DFT results

With r²SCAN+rVV10 shifted to the HSE06 gap, we obtain for PtGeSeS2 (C2/m) a theoretical onset above band gap of 0.45 eV, an onset of direct absorption at 10 per μm of 2.93 eV, a direct absorption at 589 nm of 0.28 per μm and an efficiency of an ideal solar cell 0.5 μm thick by direct absorption of 14.8 %.
Calculations on β-GaS with r²SCAN+rVV10 shifted to the HSE06 gap yield a theoretical onset above band gap of 0.51 eV, an onset of direct absorption at 10 per μm of 4.00 eV, a direct absorption at 589 nm of 0.00 per μm and an efficiency of an ideal solar cell 0.5 μm thick by direct absorption of 4.9 %.